Simulation summary

With r²SCAN, we obtain for Cu2Al (space group I4/mmm) a cell volume per atom of 12.3 Å³ per atom.
With HSE, we obtain for BaSr3SeTe3 (space group Amm2) (+2% biaxial strain in the (010) plane) a cell volume per atom of 38.6 Å³ per atom.
With HSE06+D3(BJ), we obtain for C2H4Sb4 (space group Cc) (at 4.5 GPa) a cell volume per atom of 14.4 Å³ per atom.
Calculations on CdZn4O5 (space group Immm) (+4.5% uniaxial strain along [010]) with GGA-PBEsol yield a cell volume per atom of 10.6 Å³ per atom.
With PET-OMat-S (machine-learned potential), we obtain for Hf4AuGeC2 (space group P-6m2) (-3% biaxial strain in the (0001) plane) a cell volume per atom of 15.7 Å³ per atom.
With HSE03, we obtain for PdCu2In2 (space group R-3m) a cell volume per atom of 16.5 Å³ per atom.
Calculations on Ti2Ni4CdGa (space group P4/mmm) with HSE yield a cell volume per atom of 13.2 Å³ per atom.
Calculations on Ga4Se3S (space group P63mc) with MACE-MPA-0+D3(BJ) (machine-learned potential) yield a cell volume per atom of 24.1 Å³ per atom.
With MACE-MPA-0+D3(BJ) (machine-learned potential), we obtain for CaLu2ZrO6 (space group R3) a cell volume per atom of 13.6 Å³ per atom.
Calculations on Ti6C (space group P-31m) with GGA-PBEsol yield a cell volume per atom of 15.3 Å³ per atom.
With HSE, we obtain for Sr2Ca2SbBiSe (space group I4mm) a cell volume per atom of 35.4 Å³ per atom.
With OFR2, we obtain for Sc4CP2 (space group I4/mmm) a cell volume per atom of 17.5 Å³ per atom.
Calculations on MgBe2Zn2S5 (space group R3m) (-3% biaxial strain in the (10-10) plane) with HSE yield a cell volume per atom of 17.5 Å³ per atom.
With r²SCAN, we obtain for Zr3CO (space group R-3) a cell volume per atom of 14.9 Å³ per atom.
Calculations on Ta2Al3 (space group Cmcm) (at 10 GPa) with EAM (force field) (remark: doubtful: it relaxed to a cell whose proportions differ from the given one's by over 8%) yield a cell volume per atom of 16.6 Å³ per atom.
With SG4, we obtain for Bi2TeO6 (space group Cmce) a cell volume per atom of 13.4 Å³ per atom.